crystal  case  method  remark  isotropic component of the aluminum-27 hyperfine interaction [MHz]  axial part b of the aluminum-27 hyperfine interaction (A∥ = A_iso + 2b) [MHz]
alpha-alumina  Al-site Hf (Hf_{Al}), charge 0, spin 1/2, about C3 symmetry, nucleus: Al with 6 O at 1.84 to 1.97 Å, 3.62 Å from the atom with the most spin, mean of 3 alike  PBEsol on HSE06 geometries  the isotropic part lacks core polarization  11.1  0.27